First-principles data

When Cu10Zn8InSn (I4/mmm) is calculated with DFT-HSE06 (remark: doubtful: the cell and its end members may not have kept one structure), the energy of mixing from Cu5Zn4In and Cu5Zn4Sn in the P4/mmm structure is -1.874 meV/atom.